PBEsol ΔSCF on r2SCAN+rVV10 geometries gives a surface Co atom (bonded to 9 Co, and to O of the adsorbate; 0.2 Å above the adsorbate-free surface's top heavy atom) beside intact adsorbed BuOH on bare Co(0001) (coverage 1.19 per nm²) (remark: its lab check passed, but had no case like this; about the mean of a spin-split line) a Co 2p3/2 binding energy shift relative to the substrate peak of -0.14 eV.